* monoclinic HfO2 [P21/c], S on O's site next to interstitial H, on the O site with 3 Hf neighbours at a mean 2.08 Å, net spin 1 μB at charge 0 and 0 μB at charge -1: r2SCAN + one-dimensional multiphonon theory with HSE06 coupling (remark: one charge is never the lowest (negative U); the host also self-traps holes; other routes probably dominate; such values missed their lab check badly, and real capture can be far faster) direct MPE hole capture cross section at room temperature (initial charge -1) 7.5e-18 cm²